When PdRhLa2 (space group P21/m, No. 11) is calculated with DFT-r2SCAN, the bulk modulus B is 74 GPa.
When VSbSe3 (space group Pnma, No. 62) is calculated with r2SCAN+rVV10, the bulk modulus B is 35 GPa.
When ZnRhCaSi2 (space group I-4m2, No. 119) is calculated with DFT-r2SCAN, the bulk modulus B is 110 GPa.
When SnCa3H2 (space group Cmcm, No. 63) is calculated with DFT-r2SCAN, the bulk modulus B is 38 GPa.
When ZnN4H8Cl2 (space group C2/m, No. 12) is calculated with r2SCAN+rVV10, the bulk modulus B is 33 GPa.
When Y4SnC2Bi (space group P-6m2, No. 187) is calculated with DFT-r2SCAN, the bulk modulus B is 84 GPa.
We ran DFT-r2SCAN on Zn6Au6Ca (space group Immm, No. 71) and found that its bulk modulus B is 109 GPa.
When Ga3MnSc3Ge2 (space group P-62m, No. 189) is calculated with DFT-r2SCAN, the bulk modulus B is 95 GPa.
We ran DFT-r2SCAN on Mn2ScGeC (space group Cmcm, No. 63) and found that its bulk modulus B is 107 GPa.
We ran DFT-r2SCAN on Sn3AgBa2 (space group Fmmm, No. 69) and found that its bulk modulus B is 39 GPa.
We ran r2SCAN+rVV10 on PdBaAs (space group P-6m2, No. 187) and found that its bulk modulus B is 68 GPa.
When PtLa2SrO6 (space group P21/c, No. 14) is calculated with DFT-r2SCAN, the bulk modulus B is 139 GPa.
When AgAsOSe (space group P21, No. 4) is calculated with DFT-r2SCAN, the bulk modulus B is 23 GPa.
When MgCN2 (space group Pnma, No. 62) is calculated with DFT-r2SCAN, the bulk modulus B is 90 GPa.
We ran DFT-r2SCAN on Ru2OF5 (space group P3121, No. 152) and found that its bulk modulus B is 58 GPa.
We ran DFT-r2SCAN on Rh4Si3As (space group Pm, No. 6) and found that its bulk modulus B is 198 GPa.
When Ni7Ge4 (space group Imm2, No. 44) is calculated with DFT-r2SCAN, the bulk modulus B is 179 GPa.
When NbVB (space group I4/mmm) is calculated with DFT-r2SCAN, the bulk modulus B is 243 GPa.
When SnZnMg (space group P63mc, No. 186) is calculated with DFT-r2SCAN, the bulk modulus B is 56 GPa.
We ran DFT-r2SCAN on WTa5As2 (space group Immm, No. 71) and found that its bulk modulus B is 198 GPa.
When GdScO3 (space group R-3) is calculated with DFT-r2SCAN, the bulk modulus B is 159 GPa.
When InY3Te6 (space group Cmc21, No. 36) is calculated with r2SCAN+rVV10, the bulk modulus B is 45 GPa.
When Ga3NiCa4 (space group Pmm2, No. 25) is calculated with DFT-r2SCAN, the bulk modulus B is 39 GPa.
When Al2CaAs2O7 (space group R32, No. 155) is calculated with DFT-r2SCAN, the bulk modulus B is 75 GPa.
We ran DFT-r2SCAN on Ag2SiS3 (space group Cmc21) and found that its bulk modulus B is 57 GPa.
We ran DFT-r2SCAN on La4C7 (space group P21/c, No. 14) and found that its bulk modulus B is 97 GPa.
When MgPTe3 (space group C2/m, No. 12) is calculated with r2SCAN+rVV10, the bulk modulus B is 23 GPa.
When NiCrCaAs2 (space group I-4m2, No. 119) is calculated with DFT-r2SCAN, the bulk modulus B is 70 GPa.
We ran DFT-r2SCAN on Rh3MgSr3 (space group Cmcm, No. 63) and found that its bulk modulus B is 53 GPa.
We ran DFT-r2SCAN on PdRhNb6 (space group I4/mmm, No. 139) and found that its bulk modulus B is 194 GPa.
We ran DFT-r2SCAN on Ba2RhPtGa (space group P4/nmm) and found that its bulk modulus B is 41 GPa.
We ran DFT-r2SCAN on FePd2Au3 (space group P-1) and found that its bulk modulus B is 164 GPa.